DFT-PBEsol run on NaMg2AlS4 (I-42m), biaxial ε∥ = -1.2%, (100) plane finished: V/N = 22.2 Å³/atom
WC run on PdNiO2 (R-3m) finished: V/N = 10.5 Å³/atom
vdW-DF2 run on ZrTiGe (P-62m) finished: V/N = 19.3 Å³/atom
r2SCAN+rVV10 run on Sr2MnO2Cl2 (I4/mmm) finished: V/N = 18.3 Å³/atom
HISS run on AgMg2AlO4 (I-42m) finished: V/N = 12.1 Å³/atom
Stillinger-Weber (force field) run on CdHg4Se5 (I-4m2) finished: V/N = 28.1 Å³/atom
PBEsol0 run on BaRaPd2O6 (P3m1) finished: V/N = 14.9 Å³/atom
DFT-r2SCAN run on ordered Si0.5Ge0.25Sn0.25 (Cm) finished: V/N = 25.0 Å³/atom